Simulation summary

At the r2SCAN+rVV10 level, an unsupported 6-cation-layer (001) slab cleaved from ferroelectric o-HfO2 (Pca21) (polar axis c, with 1 NH3 taken up on each face per 26 Å² cell, faces named by its polarization as cut) (remark: not checked against measurements; the film left that phase as it relaxed, and what it became depends on the search) shows a mean bond length of NH3 bound to 1 cation (at the polarization's negative face) of 2.30 Å, a mean Bader charge of NH3 bound to 1 cation (at the polarization's negative face) of 0.08 e, a mean bond length of O bound to 2 cations (at the polarization's negative face) of 1.98 Å, a mean Bader charge of O bound to 2 cations (at the polarization's negative face) of -1.25 e, a mean bond length of O bound to 4 cations (at the polarization's negative face) of 2.20 Å and a mean Bader charge of O bound to 4 cations (at the polarization's negative face) of -1.37 e. At the r2SCAN+rVV10 level, a free-standing (110) film of 8 cation layers cut from monoclinic (P21/c) ZrO2 (with 1 NH3 taken up on each face per 39 Å² cell) (remark: not checked against measurements) shows a mean bond length of NH3 bound to 1 cation (at the surface) of 2.37 Å, a mean Bader charge of NH3 bound to 1 cation (at the surface) of 0.05 e, a mean bond length of O bound to 2 cations (at the surface) of 2.02 Å, a mean Bader charge of O bound to 2 cations (at the surface) of -1.28 e, a mean bond length of O bound to 3 cations (at the surface) of 2.12 Å and a mean Bader charge of O bound to 3 cations (at the surface) of -1.32 e.